Calculations on C-on-Si substitution near the interface of a nitrided SiO₂ layer on 4H-SiC(112̄0) (on the 4H-SiC side, 3.7 Å from interface 1, site with 4 C nearest neighbors) with r2SCAN meta-GGA (remark: one site in one model; shallow levels aren't counted) yield a charge state stable throughout the bandgap of 4H-SiC of 0.00 e.